Sr3Ca (Pm-3m); PBEsol; density of states within about 0.4 eV of the Fermi level: 1.368 states/eV per atom; shear modulus (Hill average): 6.64 GPa; Young's modulus (Hill average): 17.11 GPa; highest zone-centre vibration of the computed cell: 125.6 cm⁻¹; energy of mixing from Ca and Sr in the Fm-3m structure: 11.99 meV/atom; Poisson's ratio (Hill average): 0.288
Zr2CN (P4/mmm), 1 + 1 superlattice; r2SCAN; density of states within about 0.4 eV of the Fermi level: 0.240 states/eV per atom; Drude plasma energy (mean over directions): 6.177 eV; Drude plasma energy (in the basal plane): 6.037 eV; Drude plasma energy (along c): 6.449 eV; resistivity times mean free path, ρλ (mean over directions): 11.55 10⁻¹⁶ Ω m²; resistivity times mean free path, ρλ (in the basal plane): 11.93 10⁻¹⁶ Ω m²
bcc Cr; PBE; density of states within about 0.4 eV of the Fermi level: 0.764 states/eV per atom
Pd3 Rh1 (Pm-3m, cubic); revPBE; density of states within about 0.4 eV of the Fermi level: 1.668 states/eV per atom
rhombohedral Sb (R-3m); LDA (remark: doubtful); density of states within about 0.4 eV of the Fermi level: 0.181 states/eV per atom
La1 P2 Sc1 (P4/mmm, tetragonal); r2SCAN; density of states within about 0.4 eV of the Fermi level: 0.127 states/eV per atom; energy of mixing from LaP and ScP in the Fm-3m structure: 197.4 meV/atom
rock salt ZrC; PBE; density of states within about 0.4 eV of the Fermi level: 0.162 states/eV per atom
Al1 Rh1 (R-3m, rhombohedral); PBEsol (remark: doubtful); density of states within about 0.4 eV of the Fermi level: 0.287 states/eV per atom
RuB2 (Pmmn); PBE; density of states within about 0.4 eV of the Fermi level: 0.251 states/eV per atom
B19 MgCd; r2SCAN; density of states within about 0.4 eV of the Fermi level: 0.273 states/eV per atom
N2 Sc1 Ti1 (P4/nmm, tetragonal), 2 + 2 superlattice; r2SCAN; density of states within about 0.4 eV of the Fermi level: 0.265 states/eV per atom
ZrNbC2 (P4/mmm), 1 + 1 superlattice; LDA; density of states within about 0.4 eV of the Fermi level: 0.306 states/eV per atom; Drude plasma energy (mean over directions): 5.913 eV; Drude plasma energy (in the basal plane): 5.751 eV; Drude plasma energy (along c): 6.224 eV; resistivity times mean free path, ρλ (mean over directions): 10.17 10⁻¹⁶ Ω m²; resistivity times mean free path, ρλ (in the basal plane): 10.65 10⁻¹⁶ Ω m²